Task: estimate the PBEsol result for ordered Zn0.25Hg0.75S0.75Te0.25 (#25).
Answer: E_f -0.11 eV per atom

Q: What does PBE give for ordered In0.5Ga0.5As (#39) (remark: doubtful: it includes the strain energy of another functional's geometry)?
A: The E_f is -0.28 eV per atom.

Task: estimate the PBEsol result for CuScO2 (#187).
Answer: E_f -2.10 eV per atom

Task: estimate the MACE-MPA-0 (machine-learned potential) result for AgTlI2 (P4/mmm).
Answer: E_f -0.37 eV per atom

Q: What does PBE+U give for KNaMn2F7 (#74)?
A: The E_f is -2.95 eV per atom.

Task: estimate the MACE-MPA-0 (machine-learned potential) result for Sc3YN (#221).
Answer: E_f -0.54 eV per atom

Task: estimate the PBE result for ordered Ge0.5Si2Sn0.5C2 (#44).
Answer: E_f 0.09 eV per atom

Task: estimate the LDA result for 4H-ZnS (P63mc) (started as P63mc (form 1)) (remark: doubtful: it includes the strain energy of another functional's geometry).
Answer: E_f -0.89 eV per atom
Measurements on ZnS (zincblende, F-43m) find a formation enthalpy of -206 kJ/mol (298.15 K).

Task: estimate the MS2 result for cubic perovskite YAlO3 (Pm-3m).
Answer: E_f -3.46 eV per atom
In experiments on YAlO3 (perovskite, Pnma), the formation enthalpy is -1813.4 kJ/mol, or -3.7589 eV/atom (298 K).

Task: estimate the PBEsol result for In3GaAl2Sb6 (#156).
Answer: E_f -0.08 eV per atom

Task: estimate the MACE-MPA-0 (machine-learned potential) result for LuYHg6 (#166).
Answer: E_f -0.28 eV per atom

Q: What does r²SCAN give for TaMoS2Se2 (#187) (remark: doubtful: it includes the strain energy of another functional's geometry)?
A: The E_f is -0.96 eV per atom.

Task: estimate the r²SCAN result for Fe4Pd (#166) (remark: doubtful: it includes the strain energy of another functional's geometry).
Answer: E_f -0.01 eV per atom

Task: estimate the LDA result for ordered In0.25Ga0.375Al0.375N (#6) (Pm configuration, 43% heteroatomic pairs) (remark: doubtful: it includes the strain energy of another functional's geometry).
Answer: E_f -0.88 eV per atom

Q: What does PET-OMat-S (machine-learned potential) give for ordered TiSi0.75Ge0.25 (#47)?
A: The E_f is -0.51 eV per atom.

Task: estimate the PBE result for Mn2Pt2GaBi (R3m) (spins ferromagnetic).
Answer: E_f -0.20 eV per atom

Task: estimate the PBE result for NaAgH2O2 (#6).
Answer: E_f -0.85 eV per atom

Q: What does PBE+U give for CsCoSn3O8 (Cm)?
A: The E_f is -1.90 eV per atom.

Task: estimate the LDA result for ZrSiO4 (#8) (remark: doubtful: it includes the strain energy of another functional's geometry).
Answer: E_f -3.24 eV per atom
Measurements on ZrSiO4 (zircon, I41/amd) find a formation enthalpy of -2035.5 kJ/mol (298 K, drop solution calorimetry).

Q: What does r²SCAN give for VMoSe2 (#164) (remark: doubtful: it includes the strain energy of another functional's geometry)?
A: The E_f is -0.27 eV per atom.

Q: What does r²SCAN give for ScAlO3 (#155)?
A: The E_f is -3.53 eV per atom.

Q: What does PBEsol give for Nb3PtSi4 (#6)?
A: The E_f is -0.50 eV per atom.

Q: What does optB88-vdW give for ordered W0.25Mo0.75Se0.5Te1.5 (#156) (remark: doubtful: it includes the strain energy of another functional's geometry)?
A: The E_f is -0.27 eV per atom.

Task: estimate the r2SCAN+rVV10 result for TaSnS4 (#10) (remark: doubtful: it includes the strain energy of another functional's geometry).
Answer: E_f -0.87 eV per atom